Computed values

* Sn2ZnO3 in Pmmn, No. 59, freestanding sheet, 1 ML: r²SCAN+D3(BJ) CBM depth below vacuum 2.42 eV
* Li2Sn2Se3 in P-1, No. 2, substitutional gallium impurity at the tin site, 1-in-10 replacement: r²SCAN a-axis lattice constant 4.260 Å, b 6.674 Å, c-axis length 7.024 Å, mean distance between the dopant and its 5 nearest neighbours 2.961 Å, ΔV/V (per-atom volumes) -1.963 %